DFT results

Compound  Space group  System  Method  Remark  Result
CuZn$_{2}$O$_{3}$  Cm  -  vdW-DF-C09  -  maximum atom-resolved spin moment 0.002 Bohr magnetons
rock-salt BaTe  Fm-3m  +2.4% uniaxial strain along [001], other dimensions held  GGA-PBE  without LO-TO splitting  highest Γ-point phonon frequency 90 cm^-1
HfZr$_{2}$N$_{3}$  P-3m1  -  GGA-PBEsol  -  electronic DOS in a window of about ±0.2 eV centered on the Fermi energy 0.307 states/eV per atom
TaP  P-6m2  at the lattice parameters of MoP  GGA-PBE  -  electronic DOS in a window of about ±0.2 eV centered on the Fermi energy 0.152 states/eV per atom; mean carrier speed at the Fermi energy 4.573 10⁵ m/s